Calculated properties

- Y3ScSb3Te in Amm2: HSE (remark: doubtful: it includes the strain energy of another functional's geometry) energy of mixing from Sc4Sb3Te and Y4Sb3Te in the Cmmm structure 12.97 meV/atom